## Zr4BN3 [Pm-3m], under 8 GPa
hybrid DFT (HSE06) results
theoretical bandgap energy: 0.00 eV

## PbIr2S6 [P-31m]
r²SCAN-L results
theoretical bandgap energy: 0.00 eV

## Al3BP3Sb [Amm2]
DD-RSH-CAM results
theoretical bandgap energy: 1.35 eV

## C11H20N2O3 [P1]
HSE06+D3(BJ) results
theoretical bandgap energy: 6.36 eV

## CdZn5Se4Te2 [P31m], +1.6% biaxial strain in the (0001) plane
DFT (r2SCAN) results
theoretical bandgap energy: 1.41 eV

## MgBeCd4S6 [Cm]
hybrid DFT (HSE06) results
theoretical bandgap energy: 2.93 eV

## Fe4PtNi [P6/mmm]
DFT (LDA) results
theoretical bandgap energy: 0.00 eV

## RbAu2PSe4 [I222], +1.5% biaxial strain in the (001) plane
hybrid DFT (HSE06) results
theoretical bandgap energy: 2.21 eV

## YZr7 [Immm]
DFT (r2SCAN) results
theoretical bandgap energy: 0.00 eV

## CH3Cl [Cmc21], under 1.5 GPa
vdW-DF3-opt2 results
theoretical bandgap energy: 5.43 eV

## ZrTiAs2Se2 [Imm2]
LDA (VWN) results
theoretical bandgap energy: 0.00 eV

## O3-NaTiO2 [R-3m]
DFT-PBEsol results
theoretical bandgap energy: 0.00 eV

## BaSbAs2 [C2/m], applied [010]–[100] shear of +2.25%
DFT-PBEsol results
theoretical bandgap energy: 0.00 eV

## Ga4AlP2As3 [Imm2], (010)-plane biaxial strain: -1.2%
hybrid DFT (HSE06) results
theoretical bandgap energy: 1.92 eV

## Sc4N2Te3 [Pnma], +3% [100] uniaxial strain, lateral dimensions fixed
hybrid DFT (HSE06) results
theoretical bandgap energy: 1.66 eV

## CuTi2Sb3 [P-4m2], applied [100]–[001] shear of +3.6%
PBEsol+DMFT results
theoretical bandgap energy: 0.00 eV

## Ga4B3As7 [R3m]
MS2 results
theoretical bandgap energy: 0.63 eV

## CuGe4Se3Te2 [I4mm], under 2 GPa
DFT (LDA) results
theoretical bandgap energy: 0.00 eV

## BiVSe4 [C2/m], keeping the BiTaSe4 lattice
PBEsol+DMFT results
theoretical bandgap energy: 0.00 eV

## Sb2Se [C2/m]
DFT (r2SCAN) results
theoretical bandgap energy: 0.00 eV

## Rb2PtC6N6 [P-31m]
AM05 results
theoretical bandgap energy: 5.79 eV

## RuIr7 [Fm-3m]
HSEsol results
theoretical bandgap energy: 0.00 eV

## Ga2Al4As3Sb3 [P3m1]
GW (G₀W₀@HSE06) results
theoretical bandgap energy: 0.96 eV

## Er2TeS [R-3m]
HISS results
theoretical bandgap energy: 0.00 eV